First-principles data

Pd3CuSn4 (P-3m1, no. 164)
functional: PET-OMat-S (machine-learned potential)
formation energy: -0.39 eV per atom

TiWCo4 (F-43m)
functional: PW91
remark: doubtful: it includes the strain energy of another functional's geometry
formation energy: -0.12 eV per atom

RuCuAl6 (P-6m2, no. 187)
functional: LDA
formation energy: -0.26 eV per atom

GeCO4 (Cc, no. 9)
functional: optB86b-vdW
remark: doubtful: it includes the strain energy of another functional's geometry
formation energy: -1.29 eV per atom

Al2PBr (Cm, no. 8)
functional: PBE+D3(BJ)
formation energy: -0.38 eV per atom

ordered In0.5Al0.5Se0.5Te0.5 (P3m1, no. 156)
functional: rev-vdW-DF2
formation energy: -0.43 eV per atom

B2 CoAl (Pm-3m, no. 221)
functional: RPBE
remark: doubtful: it includes the strain energy of another functional's geometry
formation energy: -0.56 eV per atom
observed: formation enthalpy = -26.4 kcal/mol (298 K)

rock-salt ZrAs
functional: PBEsol
formation energy: -1.15 eV per atom

MoRe (R-3m, no. 166)
functional: PBE
formation energy: 0.21 eV per atom

Ba3CaAs2O (P4/mmm, no. 123)
functional: MACE-MPA-0 (machine-learned potential)
formation energy: -1.32 eV per atom

ordered Si0.125Ge0.875 (P-43m, no. 215)
functional: LDA
remark: doubtful: it includes the strain energy of another functional's geometry
formation energy: 0.04 eV per atom

WVP2I2 (P-6m2, no. 187)
functional: PET-OMat-S (machine-learned potential)
remark: doubtful: it includes the strain energy of another functional's geometry
formation energy: 0.26 eV per atom

Th2AlAu3 (P-6m2, no. 187)
functional: r2SCAN
formation energy: -0.69 eV per atom

Cr5FeAs3 (Imm2, no. 44)
functional: PBE
formation energy: -0.05 eV per atom

PtCu4 (Immm, no. 71)
functional: WC
remark: doubtful: it includes the strain energy of another functional's geometry
formation energy: -0.07 eV per atom

MgMn4S6 (R-3)
functional: PBEsol
formation energy: -0.72 eV per atom

Mn2PtNi5 (Pmmm, no. 47)
functional: PBEsol
formation energy: -0.14 eV per atom

CaMnCo10 (P6/mmm, no. 191)
functional: PBE
formation energy: 0.19 eV per atom

SrFeSiO2 (P4/mmm, no. 123)
functional: PBEsol
formation energy: -0.73 eV per atom

Li2V3BiO8 (C2/c, no. 15)
functional: PBE+U
formation energy: -2.30 eV per atom

NaLiVNbS6 (R3, no. 146)
functional: PBE
formation energy: -0.91 eV per atom

SnPtSe4 (P-3m1, no. 164)
functional: WC
remark: doubtful: it includes the strain energy of another functional's geometry
formation energy: -0.34 eV per atom

spinel CdGa2O4 (Fd-3m)
functional: MACE-MPA-0 (machine-learned potential)
formation energy: -1.79 eV per atom
observed: formation enthalpy = -324.1 kcal/mol (298 K)

SnWO5 (Pmm2)
functional: PBE
formation energy: -1.72 eV per atom

ordered InSe0.5S0.5 (P-6m2, no. 187)
functional: PBE+D3(BJ)
formation energy: -0.53 eV per atom

InGaBiBr (P6_3mc, no. 186)
functional: PBE+D3(BJ)
formation energy: -0.25 eV per atom

GeSc2Se2Te2 (I-4m2, no. 119)
functional: PET-MAD-S 1.6 (machine-learned potential)
formation energy: -1.09 eV per atom

cubic CaNbO3
functional: LDA
formation energy: -3.04 eV per atom

SnS2, nanosheet
functional: LDA
formation energy: -0.45 eV per atom

Ta2O5 (Pmmn, no. 59)
functional: PBE
remark: doubtful: it includes the strain energy of another functional's geometry
formation energy: -2.94 eV per atom
observed: Ta2O5 (β): formation enthalpy = -489 kcal/mol (powder, 298.15 K, combustion bomb calorimetry)

InVO4 (Cmmm, no. 65)
functional: PBE
formation energy: -1.82 eV per atom

Ta2CSi (R-3m, no. 166)
functional: PBEsol
formation energy: -0.44 eV per atom